Computed values

GeS$_2$ glass, reaction S-S + HBr → S-Br + H-S of one molecule with one S-S bond, at one 2.05 Å bond picked for a low transition state, with the attacked S bonded to 1 S and 1 Ge, and the leaving S to 1 S and 1 Ge at an angle of 101° to the bond, with the molecule beside it, before it reacts by r2SCAN+rVV10 (remark: a learned potential made the glass) -> net charge on the attacked S by Bader partitioning -0.30 e, QTAIM charge of the leaving S atom -0.32 e, atoms-in-molecules (AIM) net charge of the molecule's bromine -0.24 e, Bader charge on the transferred H atom 0.19 e